First-principles data

At the optB88-vdW//r²SCAN+rVV10 level, the reaction RuEt(CO)2* + H2 → RuH(CO)2* + C2H6 on methylated amorphous SiO2 (a model of SiOCH), with 2.8 Si-CH3 and 1.4 OH per nm², carrying the product of O-H* + RuCpEt(CO)2 → O-RuEt(CO)2* + CpH (1.45 nm² cell) (remark: not checked against measurements; one patch of a glass that a learned potential made; the slab may have a lower form) shows a transition-state energy relative to the separated reactants of 0.13 eV, a reaction energy to the adsorbed products, relative to the separated reactants of -0.82 eV, a reaction energy to the fully separated products, referenced to the separated reactants of -0.54 eV and a desorption energy of the gaseous by-product of 0.28 eV.